Relaxed structures from a DFT study of V on Si's site at the perfect screw dislocation in Si (Fd-3m)

They can include metastable forms and reference structures, such as a clean host or a free molecule. Learned potentials proposed many of the starting structures, and made any amorphous part.

The defect in the dipole's cell (Si575V, charge +1, net moment 2.1 μB), relaxed in r2SCAN:
576
Lattice="20.3435 -18.8596 1.9249 19.8426 18.8596 -1.9245 0 0 15.3992" pbc="T T T"
Si 28.894 9.805 -0.946
Si 13.272 6.643 -0.655
Si 13.272 9.01 -0.74
Si 26.663 9.053 -0.732
Si 15.5 9.786 -0.57
Si 24.415 13.005 -0.571
Si 17.765 5.88 -0.469
Si 24.45 5.912 -0.528
Si 19.986 6.682 -0.452
Si 19.976 9.04 -0.497
Si 22.199 9.841 -0.534
Si 15.497 12.144 -0.542
Si 22.191 12.201 -0.483
Si 17.72 12.939 -0.454
Si 17.794 3.524 -0.324
Si 17.71 15.294 -0.312
Si 19.92 16.106 -0.288
Si 13.57 -0.45 0.045
Si 26.683 -0.37 0.037
Si 15.735 0.367 -0.033
Si 32.495 0.366 -0.006
Si 39.065 0.39 0.018
Si 19.854 18.458 -0.034
Si 5.598 0.441 0.083
Si 24.648 -3.506 0.378
Si 13.501 -2.811 0.359
Si 5.489 2.786 0.359
Si 34.546 3.492 0.417
Si 26.87 -2.693 0.508
Si 28.76 0.56 0.49
Si 11.317 -3.703 0.645
Si 32.333 2.687 0.569
Si 7.72 3.512 0.604
Si 11.306 -6.024 0.723
Si 7.712 5.888 0.694
Si 29.144 -6.645 0.803
Si 30.018 6.667 0.868
Si 9.925 9.026 0.942
Si 30.024 9.026 0.935
Si 9.055 -6.693 1.05
Si 9.926 6.661 1.032
Si 31.353 -5.843 1.119
Si 31.368 -3.454 1.21
Si 27.764 6.01 1.192
Si 12.156 9.782 1.152
Si 25.553 9.838 1.242
Si 12.205 2.684 1.341
Si 27.753 3.695 1.282
Si 14.406 5.861 1.319
Si 25.548 12.205 1.303
Si 6.764 -2.666 1.383
Si 16.632 6.651 1.429
Si 23.332 6.699 1.407
Si 16.623 9.01 1.374
Si 23.323 9.058 1.374
Si 18.847 9.807 1.425
Si 14.379 12.921 1.374
Si 4.546 -3.49 1.505
Si 33.605 -2.77 1.521
Si 25.573 2.791 1.548
Si 14.424 3.498 1.479
Si 21.11 5.902 1.48
Si 18.837 12.164 1.468
Si 21.057 12.965 1.464
Si 10.286 -0.549 1.605
Si 18.919 2.738 1.635
Si 21.134 3.544 1.615
Si 21.031 15.32 1.611
Si 16.783 -0.426 1.95
Si 23.334 -0.381 1.925
Si 33.552 -0.434 1.905
Si 2.201 0.415 1.913
Si 12.406 0.358 1.88
Si 18.991 0.387 1.899
Si 25.498 0.432 1.861
Si 6.674 -0.341 2.031
Si 35.754 0.373 1.951
Si 19.164 -16.118 2.192
Si 21.374 -15.305 2.207
Si 21.278 -3.539 2.198
Si 16.827 -2.782 2.181
Si 23.49 -2.724 2.239
Si 21.352 -12.949 2.336
Si 19.087 -6.697 2.336
Si 21.305 -5.893 2.34
Si 14.616 -3.588 2.289
Si 35.675 2.716 2.291
Si 4.364 3.573 2.285
Si 16.892 -12.212 2.384
Si 23.57 -12.146 2.406
Si 16.88 -9.855 2.431
Si 23.567 -9.788 2.434
Si 19.1 -9.054 2.382
Si 14.629 -5.945 2.422
Si 14.671 -13.011 2.485
Si 25.788 -6.625 2.495
Si 28.04 -3.483 2.544
Si 10.155 -2.774 2.514
Si 12.415 -9.094 2.633
Si 25.786 -8.98 2.565
Si 12.416 -6.744 2.636
Si 31.162 3.497 2.601
Si 28.023 -5.852 2.672
Si 8.813 2.868 2.651
Si 31.157 5.858 2.724
Si 8.709 0.562 2.932
Si 28.757 0.61 2.936
Si 28.896 9.826 2.914
Si 32.505 -6.721 3.048
Si 7.937 -5.872 3.041
Si 11.059 5.853 3.025
Si 28.907 2.912 3.139
Si 13.278 9.001 3.127
Si 7.947 -3.501 3.159
Si 30.246 -2.731 3.155
Si 11.062 3.486 3.175
Si 13.283 6.639 3.207
Si 26.663 6.721 3.176
Si 26.663 9.075 3.156
Si 24.442 5.93 3.337
Si 15.502 9.785 3.284
Si 22.197 9.832 3.314
Si 15.495 12.143 3.316
Si 24.413 12.99 3.269
Si 34.718 -3.584 3.444
Si 17.759 5.874 3.379
Si 19.982 6.675 3.395
Si 19.972 9.033 3.35
Si 22.189 12.191 3.364
Si 17.716 12.941 3.401
Si 3.397 -2.722 3.489
Si 15.565 2.71 3.467
Si 17.785 3.515 3.523
Si 24.457 3.576 3.467
Si 17.691 15.298 3.546
Si 36.932 -2.781 3.551
Si 22.246 2.768 3.567
Si 19.904 16.106 3.569
Si 3.238 -0.382 3.832
Si 36.904 -0.43 3.823
Si 26.736 -0.333 3.758
Si 15.611 0.364 3.828
Si 22.283 0.418 3.834
Si 13.385 -0.454 3.929
Si 20.096 -0.4 3.857
Si 5.404 0.433 3.905
Si 32.511 0.368 3.906
Si 39.101 0.385 3.856
Si 19.827 18.455 3.858
Si 22.498 -16.094 4.107
Si 17.944 -3.567 4.119
Si 20.153 -2.754 4.091
Si 30.386 -0.535 4.143
Si 18.045 -15.338 4.154
Si 24.629 -3.49 4.222
Si 13.49 -2.8 4.209
Si 5.472 2.792 4.212
Si 18.015 -12.982 4.289
Si 24.689 -12.933 4.332
Si 20.234 -12.178 4.272
Si 20.222 -9.821 4.309
Si 22.443 -9.018 4.344
Si 15.753 -6.725 4.335
Si 22.433 -6.659 4.288
Si 17.969 -5.923 4.254
Si 26.848 -2.668 4.328
Si 34.531 3.49 4.274
Si 15.759 -9.082 4.372
Si 24.654 -5.852 4.376
Si 32.31 2.688 4.429
Si 13.545 -12.237 4.454
Si 26.911 -12.151 4.497
Si 13.541 -9.885 4.514
Si 26.909 -9.797 4.503
Si 11.259 -3.526 4.461
Si 7.657 3.683 4.491
Si 11.267 -5.902 4.561
Si 7.668 6.001 4.559
Si 29.137 -9.044 4.739
Si 29.143 -6.687 4.653
Si 30.023 6.653 4.714
Si 9.927 9.02 4.793
Si 30.022 9.015 4.782
Si 9.052 -6.67 4.91
Si 9.92 6.664 4.879
Si 31.395 -6.017 4.96
Si 31.418 -3.698 5.001
Si 12.159 9.764 5.029
Si 27.802 5.9 5.061
Si 25.537 9.863 5.105
Si 6.775 -2.699 5.204
Si 12.215 2.654 5.221
Si 27.809 3.535 5.169
Si 14.406 5.847 5.181
Si 16.625 9.005 5.226
Si 23.316 9.062 5.23
Si 25.534 12.219 5.164
Si 14.376 12.916 5.237
Si 4.555 -3.51 5.343
Si 14.432 3.48 5.341
Si 21.102 5.906 5.334
Si 16.632 6.645 5.282
Si 23.322 6.705 5.268
Si 18.85 9.805 5.275
Si 18.843 12.163 5.317
Si 21.065 12.968 5.312
Si 33.594 -2.809 5.369
Si 25.581 2.789 5.395
Si 8.691 0.533 5.453
Si 18.913 2.74 5.485
Si 21.126 3.551 5.471
Si 21.042 15.326 5.455
Si 33.66 -0.457 5.74
Si 6.573 -0.374 5.737
Si 18.979 0.388 5.738
Si 25.655 0.445 5.687
Si 16.785 -0.427 5.76
Si 23.441 -0.372 5.767
Si 2.193 0.41 5.821
Si 35.826 0.357 5.794
Si 12.303 0.327 5.876
Si 19.174 -16.124 6.042
Si 21.269 -3.533 6.046
Si 16.825 -2.78 6.024
Si 21.383 -15.316 6.056
Si 14.615 -3.591 6.136
Si 23.476 -2.719 6.083
Si 35.679 2.698 6.131
Si 4.357 3.569 6.143
Si 21.356 -12.96 6.185
Si 16.887 -12.212 6.237
Si 19.098 -9.052 6.234
Si 19.086 -6.695 6.188
Si 21.303 -5.89 6.189
Si 14.667 -13.013 6.343
Si 23.574 -12.159 6.256
Si 16.878 -9.855 6.283
Si 23.562 -9.803 6.282
Si 25.775 -6.663 6.334
Si 14.631 -5.947 6.265
Si 25.787 -9.023 6.406
Si 12.409 -6.731 6.44
Si 27.993 -3.518 6.351
Si 8.822 2.758 6.359
Si 12.41 -9.089 6.458
Si 27.998 -5.881 6.504
Si 10.165 -2.883 6.508
Si 31.132 3.47 6.466
Si 30.372 -0.6 6.633
Si 31.14 5.84 6.577
Si 30.248 -2.911 6.831
Si 10.268 -0.576 6.782
Si 28.895 9.81 6.761
Si 32.508 -6.749 6.937
Si 7.92 -5.866 6.903
Si 11.042 5.853 6.873
Si 7.918 -3.5 7.039
Si 11.03 3.484 6.999
Si 26.666 6.71 6.997
Si 13.277 8.989 6.992
Si 26.663 9.062 6.989
Si 28.924 2.734 7.085
Si 13.275 6.628 7.063
Si 15.502 9.779 7.136
Si 24.415 13.005 7.133
Si 17.764 5.881 7.234
Si 24.447 5.921 7.184
Si 19.975 9.04 7.205
Si 22.198 9.841 7.169
Si 15.501 12.137 7.167
Si 22.191 12.201 7.218
Si 17.721 12.936 7.25
Si 34.698 -3.588 7.305
Si 3.418 -2.724 7.329
Si 15.582 2.714 7.329
Si 24.466 3.566 7.321
Si 19.985 6.682 7.252
Si 36.909 -2.783 7.415
Si 22.251 2.765 7.414
Si 17.794 3.525 7.38
Si 17.701 15.292 7.387
Si 19.913 16.105 7.411
Si 32.382 0.291 7.616
Si 3.375 -0.379 7.69
Si 13.571 -0.449 7.748
Si 20.096 -0.399 7.698
Si 26.662 -0.38 7.702
Si 36.831 -0.438 7.729
Si 15.736 0.37 7.672
Si 22.309 0.414 7.662
Si 39.032 0.377 7.735
Si 19.847 18.457 7.67
Si 5.599 0.44 7.785
Si 20.155 -2.752 7.945
Si 28.795 0.494 7.947
Si 22.488 -16.096 7.972
Si 18.044 -15.344 7.998
Si 17.942 -3.561 7.971
Si 18.014 -12.989 8.136
Si 20.231 -12.185 8.118
Si 22.421 -6.674 8.135
Si 17.964 -5.92 8.106
Si 24.593 -3.523 8.051
Si 13.504 -2.809 8.061
Si 5.489 2.786 8.061
Si 34.523 3.457 8.111
Si 24.686 -12.936 8.193
Si 20.218 -9.829 8.157
Si 15.752 -9.084 8.223
Si 22.436 -9.029 8.192
Si 15.745 -6.725 8.188
Si 24.638 -5.878 8.214
Si 26.795 -2.719 8.15
Si 32.309 2.626 8.245
Si 13.528 -12.236 8.305
Si 11.319 -3.702 8.348
Si 7.72 3.513 8.306
Si 26.901 -12.137 8.396
Si 13.525 -9.87 8.362
Si 26.899 -9.79 8.38
Si 11.307 -6.022 8.426
Si 7.711 5.888 8.396
Si 29.125 -6.695 8.49
Si 29.135 -9.051 8.589
Si 30.026 6.654 8.57
Si 9.922 9.027 8.648
Si 30.026 9.016 8.637
Si 9.925 6.661 8.737
Si 9.056 -6.69 8.754
Si 31.353 -5.967 8.808
Si 31.377 -3.619 8.818
Si 27.789 5.953 8.902
Si 12.149 9.793 8.875
Si 12.204 2.684 9.044
Si 27.801 3.618 8.993
Si 14.407 5.858 9.034
Si 25.552 9.842 8.955
Si 25.548 12.208 9.01
Si 6.766 -2.666 9.083
Si 16.632 6.651 9.133
Si 23.331 6.702 9.117
Si 16.625 9.009 9.079
Si 23.323 9.06 9.079
Si 18.848 9.808 9.127
Si 14.377 12.925 9.078
Si 4.548 -3.49 9.206
Si 33.56 -2.797 9.23
Si 25.597 2.78 9.249
Si 14.424 3.496 9.187
Si 21.11 5.902 9.185
Si 18.839 12.164 9.17
Si 21.059 12.967 9.165
Si 10.287 -0.548 9.304
Si 18.921 2.738 9.339
Si 21.136 3.545 9.324
Si 21.032 15.322 9.307
Si 33.348 -0.472 9.638
Si 23.393 -0.38 9.642
Si 2.196 0.416 9.614
Si 12.405 0.359 9.582
Si 18.993 0.387 9.611
Si 25.582 0.427 9.582
Si 16.784 -0.427 9.655
Si 6.678 -0.34 9.732
Si 35.613 0.333 9.661
Si 19.149 -16.13 9.9
Si 21.362 -15.315 9.911
Si 21.279 -3.539 9.902
Si 16.83 -2.783 9.885
Si 23.493 -2.729 9.942
Si 21.341 -12.961 10.039
Si 19.086 -6.702 10.037
Si 21.304 -5.896 10.041
Si 14.618 -3.589 9.992
Si 35.633 2.681 9.996
Si 4.365 3.577 9.986
Si 16.88 -12.227 10.084
Si 23.559 -12.16 10.107
Si 16.874 -9.867 10.131
Si 23.551 -9.805 10.133
Si 19.095 -9.06 10.083
Si 14.63 -5.946 10.124
Si 27.919 -3.562 10.141
Si 14.659 -13.037 10.181
Si 25.752 -6.658 10.184
Si 10.155 -2.772 10.214
Si 12.415 -9.098 10.335
Si 25.768 -9.004 10.261
Si 12.416 -6.747 10.337
Si 27.978 -5.907 10.342
Si 31.172 3.453 10.291
Si 29.058 0.35 10.438
Si 8.815 2.872 10.352
Si 31.161 5.822 10.421
Si 30.083 -2.703 10.479
Si 8.712 0.565 10.632
Si 28.898 9.818 10.614
Si 7.937 -5.871 10.744
Si 11.059 5.86 10.729
Si 32.494 -6.705 10.773
Si 28.973 2.7 10.802
Si 13.272 9.02 10.841
Si 7.948 -3.5 10.86
Si 11.062 3.491 10.877
Si 13.279 6.652 10.917
Si 26.68 6.688 10.874
Si 26.671 9.052 10.855
Si 24.451 5.918 11.036
Si 15.502 9.791 10.986
Si 22.196 9.835 11.016
Si 15.496 12.149 11.016
Si 24.412 12.996 10.97
Si 34.712 -3.579 11.141
Si 17.759 5.873 11.081
Si 19.98 6.676 11.097
Si 19.973 9.034 11.051
Si 22.19 12.193 11.064
Si 17.717 12.945 11.101
Si 3.398 -2.719 11.186
Si 15.565 2.705 11.169
Si 17.783 3.515 11.224
Si 24.476 3.562 11.168
Si 17.698 15.302 11.238
Si 36.926 -2.778 11.25
Si 22.261 2.762 11.268
Si 19.909 16.11 11.265
Si 26.909 -0.366 11.449
Si 3.244 -0.378 11.527
Si 36.858 -0.425 11.505
Si 15.606 0.361 11.529
Si 22.315 0.411 11.54
Si 39.07 0.384 11.545
Si 19.832 18.461 11.537
Si 13.381 -0.456 11.629
Si 20.117 -0.403 11.559
Si 5.409 0.438 11.602
Si 32.173 0.228 11.703
Si 22.497 -16.093 11.808
Si 17.951 -3.569 11.823
Si 20.163 -2.756 11.799
Si 18.012 -15.361 11.855
Si 24.634 -3.5 11.924
Si 13.489 -2.802 11.909
Si 5.477 2.798 11.911
Si 17.998 -13.002 11.99
Si 24.692 -12.927 12.033
Si 20.219 -12.189 11.973
Si 20.215 -9.83 12.01
Si 22.437 -9.024 12.046
Si 15.754 -6.73 12.036
Si 22.431 -6.664 11.99
Si 17.971 -5.926 11.956
Si 26.863 -2.695 12.001
Si 34.479 3.444 11.977
Si 15.756 -9.09 12.072
Si 24.653 -5.86 12.077
Si 32.258 2.595 12.145
Si 13.541 -12.256 12.152
Si 26.915 -12.138 12.199
Si 13.54 -9.899 12.214
Si 26.913 -9.779 12.204
Si 11.258 -3.528 12.161
Si 7.661 3.693 12.19
Si 29.127 -6.642 12.338
Si 11.266 -5.905 12.261
V 30.106 -1.12 12.275
Si 7.674 6.015 12.259
Si 29.143 -9.011 12.437
Si 30.03 6.63 12.408
Si 30.023 8.998 12.478
Si 9.927 9.053 12.492
Si 9.052 -6.676 12.61
Si 31.341 -5.836 12.61
Si 9.924 6.689 12.577
Si 31.411 -3.446 12.653
Si 27.826 5.826 12.739
Si 12.14 9.854 12.711
Si 27.858 3.432 12.838
Si 25.538 9.861 12.793
Si 6.775 -2.696 12.902
Si 12.215 2.654 12.92
Si 14.407 5.844 12.877
Si 16.626 9.007 12.924
Si 23.318 9.059 12.926
Si 25.534 12.218 12.858
Si 14.374 12.94 12.928
Si 4.554 -3.505 13.042
Si 14.432 3.478 13.039
Si 21.103 5.904 13.03
Si 16.631 6.647 12.981
Si 23.324 6.7 12.961
Si 18.85 9.807 12.974
Si 18.844 12.166 13.015
Si 21.065 12.971 13.011
Si 33.635 -2.75 13.077
Si 25.609 2.761 13.088
Si 8.692 0.536 13.153
Si 18.914 2.738 13.181
Si 21.128 3.548 13.165
Si 21.043 15.329 13.152
Si 6.574 -0.371 13.435
Si 33.631 -0.398 13.422
Si 18.976 0.385 13.428
Si 25.745 0.417 13.364
Si 16.783 -0.432 13.454
Si 23.499 -0.381 13.461
Si 2.197 0.415 13.51
Si 35.811 0.376 13.487
Si 12.3 0.327 13.575
Si 19.165 -16.124 13.738
Si 16.823 -2.784 13.723
Si 21.377 -15.315 13.753
Si 14.613 -3.595 13.834
Si 21.29 -3.533 13.754
Si 23.509 -2.724 13.799
Si 35.681 2.712 13.829
Si 4.361 3.577 13.841
Si 21.356 -12.957 13.884
Si 16.869 -12.231 13.938
Si 19.093 -9.059 13.935
Si 19.088 -6.699 13.89
Si 21.308 -5.891 13.894
Si 14.646 -13.047 14.044
Si 23.576 -12.152 13.955
Si 16.871 -9.868 13.983
Si 23.568 -9.794 13.982
Si 25.787 -6.642 14.04
Si 14.629 -5.952 13.963
Si 25.796 -9.005 14.109
Si 12.407 -6.739 14.138
Si 28.014 -3.474 14.055
Si 8.824 2.761 14.057
Si 12.408 -9.099 14.155
Si 28.013 -5.845 14.211
Si 10.162 -2.883 14.206
Si 31.124 3.459 14.173
Si 31.137 5.832 14.285
Si 30.243 -2.757 14.545
Si 10.267 -0.575 14.481
Si 32.471 -6.621 14.61
Si 7.92 -5.867 14.6
Si 30.424 -0.376 14.645
Si 11.042 5.86 14.566
Si 7.916 -3.5 14.737
Si 11.031 3.489 14.695
Si 26.669 6.698 14.659
Si 28.922 2.737 14.838
Si 34.727 -3.569 14.997
Si 3.418 -2.721 15.028
Si 15.583 2.711 15.024
Si 24.469 3.555 15.003
Si 36.934 -2.77 15.112
Si 22.251 2.761 15.104
Si 22.305 0.408 15.331
Si 3.373 -0.377 15.384
Si 20.092 -0.402 15.38
Si 36.876 -0.423 15.395
Si 20.155 -2.754 15.641
Si 22.493 -16.09 15.666
Si 18.045 -15.334 15.696
Si 17.942 -3.563 15.668
Si 18.018 -12.981 15.834
Si 20.235 -12.178 15.816
Si 22.436 -6.663 15.839
Si 17.963 -5.922 15.804
Si 24.694 -12.926 15.891
Si 20.225 -9.822 15.856
Si 15.75 -9.086 15.922
Si 22.445 -9.019 15.892
Si 15.744 -6.727 15.886
Si 24.657 -5.862 15.926
Si 13.523 -12.241 16.006
Si 26.908 -12.121 16.096
Si 13.524 -9.874 16.06
Si 26.911 -9.769 16.082
Si 29.145 -9.014 16.292
